Simulation summary

CsTi$_{4}$Ge$_{4}$Te$_{4}$ [Cmmm, no. 65], spin-orbit: if heavy by the bands' velocities (r2SCAN, with PBEsol's spin-orbit correction) => ω$_{p}$ (r2SCAN + SOC correction, if any) 2.60 eV